[r2SCAN] InGaZnO4 in the amorphous state, O atom (bonded to 3 In and 1 Zn; 3.67 Å from the defect) at an O vacancy (charge +2; the missing O was bonded to 3 In and 1 Zn; nearest metals In at 2.2 Å, Zn at 2.3 Å, In at 2.4 Å, In at 2.6 Å and Ga at 3.1 Å) (remark: such values missed their lab check; a learned potential made the glass): quadrupole coupling C_Q of ¹⁷O = 2.88 MHz, field-gradient asymmetry η = 0.43
[LAK on r2SCAN geometries] amorphous In-Ga-Zn oxide (In:Ga:Zn = 1:2:1), O atom (bonded to 2 In and 2 Ga; 2.99 Å from the defect) at interstitial H (charge +1; as a hydroxyl; nearest metals In at 2.5 Å, Ga at 2.5 Å, In at 2.6 Å, Ga at 3.0 Å and Ga at 3.0 Å) (remark: such values missed their lab check; a learned potential made the glass; includes a lasting rearrangement of the glass): quadrupole coupling C_Q of ¹⁷O = -2.18 MHz
[r2SCAN] amorphous 3:1:1 indium-gallium-zinc oxide, O atom (bonded to 3 In and 1 Zn; 3.91 Å from the defect) at interstitial H (charge -1; as H on metal; nearest metals In at 1.9 Å, In at 1.9 Å, Ga at 2.7 Å, Zn at 3.0 Å and Zn at 3.0 Å) (remark: such values missed their lab check; a learned potential made the glass; usually not the lowest form at this charge; includes a lasting rearrangement of the glass): quadrupole coupling C_Q of ¹⁷O = 2.47 MHz, field-gradient asymmetry η = 0.57
[LAK on r2SCAN geometries] amorphous oxide of In and Zn in the atomic ratio 1:5, O atom (bonded to 1 In and 3 Zn; 3.16 Å from the defect) at interstitial H (charge -1; as H on metal; nearest metals Zn at 1.7 Å, Zn at 1.9 Å, In at 2.5 Å, Zn at 2.6 Å and Zn at 2.7 Å) (remark: such values missed their lab check; a learned potential made the glass; usually not the lowest form at this charge): quadrupole coupling C_Q of ¹⁷O = 1.91 MHz
[r2SCAN] amorphous In-Ga-Zn oxide (In:Ga:Zn = 2:1:2), O atom (bonded to 3 In and 1 Zn; 2.59 Å from the defect) at an O vacancy holding two H (charge +2; as one H on metal and a hydroxyl; the missing O was bonded to 2 In and 2 Zn; nearest metals In at 2.2 Å, In at 2.6 Å, Zn at 2.7 Å, Zn at 3.0 Å and In at 3.8 Å) (remark: such values missed their lab check; a learned potential made the glass; the structure isn't a minimum in HSE06): quadrupole coupling C_Q of ¹⁷O = 1.34 MHz, field-gradient asymmetry η = 0.78
[LAK on r2SCAN geometries] Ga2O3 in the amorphous state, O atom (bonded to 3 Ga; 2.92 Å from the defect) at interstitial H (charge -1; as H on metal; nearest metals Ga at 1.5 Å, Ga at 2.3 Å, Ga at 3.0 Å, Ga at 3.4 Å and Ga at 3.5 Å) (remark: such values missed their lab check; a learned potential made the glass; usually not the lowest form at this charge; includes a lasting rearrangement of the glass): quadrupole coupling C_Q of ¹⁷O = 3.75 MHz
[HSE06 on r2SCAN geometries] amorphous oxide of Ga and Zn in the atomic ratio 1:1, O atom (bonded to 3 Ga; 2.78 Å from the defect) at interstitial H (charge -1; as a hydroxyl; nearest metals Ga at 2.5 Å, Ga at 2.5 Å, Zn at 2.5 Å, Zn at 2.6 Å and Zn at 2.8 Å) (remark: such values missed their lab check; a learned potential made the glass; metals trap two of the electrons, and in HSE06 such forms are almost never as stable as charge +1): quadrupole coupling C_Q of ¹⁷O = 5.64 MHz
[HSE06 on r2SCAN geometries] amorphous 1:1:2 indium-gallium-zinc oxide, O atom (bonded to 1 In and 3 Zn; 3.15 Å from the defect) at an O vacancy (charge 0; the missing O was bonded to 1 Ga and 3 Zn; nearest metals Ga at 1.4 Å, Zn at 1.7 Å, Zn at 2.0 Å, Zn at 2.2 Å and In at 2.9 Å) (remark: such values missed their lab check; a learned potential made the glass): quadrupole coupling C_Q of ¹⁷O = 2.12 MHz
[LAK on r2SCAN geometries] amorphous In-Zn oxide (In:Zn = 1:2), O atom (bonded to 2 In and 2 Zn; 3.92 Å from the defect) at an O vacancy holding one H (charge +1; as H on metal; the missing O was bonded to 2 In and 2 Zn; nearest metals Zn at 2.0 Å, Zn at 2.1 Å, In at 2.1 Å, In at 2.4 Å and Zn at 3.4 Å) (remark: such values missed their lab check; a learned potential made the glass): quadrupole coupling C_Q of ¹⁷O = -1.75 MHz
[HSE06 on r2SCAN geometries] amorphous oxide of In and Zn in the atomic ratio 1:1, O atom (bonded to 1 In and 3 Zn; 3.73 Å from the defect) at interstitial H (charge -1; as H on metal; nearest metals Zn at 1.8 Å, In at 1.9 Å, Zn at 2.0 Å, Zn at 3.0 Å and In at 3.1 Å) (remark: such values missed their lab check; a learned potential made the glass; it may ionize in a larger cell; usually not the lowest form at this charge; the sign means little, as η is near 1): quadrupole coupling C_Q of ¹⁷O = -2.33 MHz
[HSE06 on r2SCAN geometries] amorphous oxide of In and Ga in the atomic ratio 1:5, O atom (bonded to 1 In and 2 Ga; 2.27 Å from the defect) at interstitial H (charge +1; as a hydroxyl; nearest metals Ga at 2.5 Å, Ga at 2.5 Å, Ga at 2.7 Å, Ga at 2.8 Å and Ga at 3.1 Å) (remark: such values missed their lab check; a learned potential made the glass): quadrupole coupling C_Q of ¹⁷O = 5.04 MHz
[HSE06 on r2SCAN geometries] amorphous In-Ga oxide (In:Ga = 1:1), O atom (bonded to 2 In and 1 Ga; to 2 In and 2 Ga without the defect; 1.57 Å from the defect) at an O vacancy holding two H (charge +2; as one H on metal and a hydroxyl; the missing O was bonded to 1 In and 2 Ga; nearest metals In at 2.0 Å, Ga at 2.2 Å, Ga at 2.2 Å, Ga at 3.2 Å and In at 3.3 Å) (remark: such values missed their lab check; a learned potential made the glass; the structure isn't a minimum in HSE06): quadrupole coupling C_Q of ¹⁷O = 3.22 MHz
[r2SCAN with semicore states] amorphous 1:3:2 indium-gallium-zinc oxide, O atom (bonded to 1 In, 1 Ga and 1 Zn at 1.83 to 2.09 Å), pristine, quenched model 3 (remark: such values missed their lab check; a learned potential made the glass): quadrupole coupling C_Q of ¹⁷O = 5.25 MHz
[r2SCAN with semicore states] amorphous 5:1:3 indium-gallium-zinc oxide, O atom (bonded to 4 In at 2.10 to 2.36 Å), pristine, quenched model 3 (remark: such values missed their lab check; a learned potential made the glass): quadrupole coupling C_Q of ¹⁷O = 2.78 MHz
[HSE06 on r2SCAN geometries] amorphous In-Ga-Zn oxide (In:Ga:Zn = 2:1:1), O atom (bonded to 1 In, 1 Ga and 1 Zn; 3.13 Å from the defect) at an O vacancy holding one H (charge -1; as H on metal; the missing O was bonded to 3 In and 1 Zn; nearest metals Ga at 1.6 Å, In at 1.7 Å, In at 2.4 Å, Zn at 3.0 Å and In at 3.6 Å) (remark: such values missed their lab check; a learned potential made the glass; metals trap two of the electrons, and in HSE06 such forms are almost never as stable as charge +1): quadrupole coupling C_Q of ¹⁷O = 4.83 MHz
[LAK on r2SCAN geometries] amorphous 1:4:1 indium-gallium-zinc oxide, O atom (bonded to 1 In and 3 Ga at 1.94 to 2.28 Å), pristine, quenched model 2 (remark: such values missed their lab check; a learned potential made the glass): quadrupole coupling C_Q of ¹⁷O = 1.39 MHz
[HSE06 on r2SCAN geometries] amorphous In-Ga-Zn oxide (In:Ga:Zn = 4:2:3), O atom (bonded to 1 In and 2 Ga; 2.91 Å from the defect) at an O vacancy (charge +2; the missing O was bonded to 2 In and 2 Zn; nearest metals Zn at 2.3 Å, In at 2.5 Å, Zn at 2.6 Å, In at 3.1 Å and In at 3.3 Å) (remark: such values missed their lab check; a learned potential made the glass): quadrupole coupling C_Q of ¹⁷O = 6.82 MHz
[HSE06 on r2SCAN geometries] amorphous 4:1:1 indium-gallium-zinc oxide, O atom (bonded to 4 In; 3.36 Å from the defect) at an O vacancy holding one H (charge -1; as H on metal; the missing O was bonded to 3 In and 1 Zn; nearest metals Ga at 1.7 Å, In at 1.7 Å, In at 2.5 Å, In at 2.9 Å and Zn at 3.2 Å) (remark: such values missed their lab check; a learned potential made the glass; metals trap two of the electrons, and in HSE06 such forms are almost never as stable as charge +1): quadrupole coupling C_Q of ¹⁷O = -2.26 MHz
[r2SCAN] amorphous In-Ga-Zn oxide (In:Ga:Zn = 2:3:1), O atom (bonded to 2 In and 1 Ga at 1.85 to 2.21 Å), defect-free, quenched sample 1 (remark: such values missed their lab check; a learned potential made the glass): quadrupole coupling C_Q of ¹⁷O = -4.28 MHz, field-gradient asymmetry η = 0.82
[r2SCAN] amorphous 5:1:6 indium-gallium-zinc oxide, O atom (bonded to 3 In and 1 Zn; 3.70 Å from the defect) at interstitial H (charge -1; as a hydroxyl; nearest metals In at 2.5 Å, In at 2.6 Å, Zn at 2.6 Å, Zn at 2.7 Å and In at 2.9 Å) (remark: such values missed their lab check; a learned potential made the glass; it may ionize in a larger cell; metals trap two of the electrons, and in HSE06 such forms are almost never as stable as charge +1; includes a lasting rearrangement of the glass): quadrupole coupling C_Q of ¹⁷O = 2.35 MHz, field-gradient asymmetry η = 0.32
[HSE06 on r2SCAN geometries] amorphous 10:1:1 indium-gallium-zinc oxide, O atom (bonded to 3 In and 1 Zn; 3.63 Å from the defect) at interstitial H (charge -1; as a hydroxyl; nearest metals In at 2.5 Å, In at 2.8 Å, In at 2.8 Å, Ga at 2.8 Å and Zn at 2.9 Å) (remark: such values missed their lab check; a learned potential made the glass; it may ionize in a larger cell; metals trap two of the electrons, and in HSE06 such forms are almost never as stable as charge +1; includes a lasting rearrangement of the glass): quadrupole coupling C_Q of ¹⁷O = 2.35 MHz
[HSE06 on r2SCAN geometries] In2O3 in the amorphous state, O atom (bonded to 4 In at 2.13 to 2.22 Å), pristine, quenched model 2 (remark: such values missed their lab check; a learned potential made the glass): quadrupole coupling C_Q of ¹⁷O = 1.33 MHz
[r2SCAN] amorphous oxide of In and Zn in the atomic ratio 1:3, O atom (bonded to 4 Zn; 3.34 Å from the defect) at an O vacancy (charge 0; the missing O was bonded to 4 Zn; nearest metals Zn at 1.5 Å, Zn at 1.9 Å, Zn at 2.2 Å, Zn at 2.3 Å and Zn at 3.3 Å) (remark: such values missed their lab check; a learned potential made the glass; includes a lasting rearrangement of the glass): quadrupole coupling C_Q of ¹⁷O = 1.02 MHz, field-gradient asymmetry η = 0.87
[HSE06 on r2SCAN geometries] amorphous 1:3:6 indium-gallium-zinc oxide, O atom (bonded to 1 In and 2 Zn; 2.82 Å from the defect) at interstitial H (charge -1; as H on metal; nearest metals Zn at 1.6 Å, Zn at 1.7 Å, Ga at 2.3 Å, Zn at 2.8 Å and In at 3.1 Å) (remark: such values missed their lab check; a learned potential made the glass; usually not the lowest form at this charge): quadrupole coupling C_Q of ¹⁷O = 4.13 MHz